| crystal | space group | system | method | remark | result |
|---|---|---|---|---|---|
| BaSrTe4O12 | Amm2 | - | GGA-PBEsol | - | orientationally averaged effective hole mass (harmonic average) 2.307 m0; Γ-point frequency of the computational cell's topmost phonon branch 777.2 cm-1 |
| In2Ga3Sc3N8 | Pm | - | r²SCAN | - | mean bond length at the Ga site for 4-fold coordination 1.995 Å |
| La2Sc8AlInN12 | C2/m | - | r²SCAN | - | orientationally averaged effective hole mass (harmonic average) 0.514 m0 |
| ScGaAlN3 | P3m1 | (11-20) face, 6.1-Å-thick slab | GGA-PBE | - | E_vac − E_VBM 4.34 eV |
| NaCl-type CdS | - | (110) face, 13.4-Å-thick slab | PET-MAD-S 1.6 (machine-learned potential) | - | specific surface energy 0.81 J/m^2 |
| HfZr2N3 | P-3m1 | F at the N position (next to 6 Zr), 16.7% F doping | LDA | - | density of states within about 0.4 eV of the Fermi energy 0.389 states/eV per atom |
| PbCl2 | Fm-3m | (110) face, 7.3-Å-thick slab | GGA-PBEsol | - | specific surface energy 0.23 J/m^2 |
| As2Te3 | C2/m | P at the Te position (site 2 of 3), 1 out of 18 | PBE+D3(BJ) | doubtful | energy of substitution 0.74 eV |
| ordered Cd0.75Zn0.25O | C2/m | (010) face, 8.2-Å-thick slab | GGA-PBE | - | specific surface energy 1.09 J/m^2 |
| MgGeO3 | C2/m | (100) face, 10.7-Å-thick slab | GGA-PBEsol | - | mean nearest-neighbour (NN) spacing 1.866 Å; separation of the film's two opposite outermost atomic planes 9.469 Å; minimum distance between any two atoms 1.744 Å |
| La2Pt3AuSi4 | Amm2 | - | GGA-PBE | - | density of states within about 0.4 eV of the Fermi energy 0.397 states/eV per atom |
| FeNiB2 | Amm2 | Co substituting for Ni, 1 in 6 | GGA-PBEsol | - | density of states within about 0.4 eV of the Fermi energy 0.467 states/eV per atom; spin polarisation near the Fermi level -7.38 %; total spin magnetic moment of the cell 5.927 μ_B; largest local spin magnetic moment μ_spin 1.089 μ_B |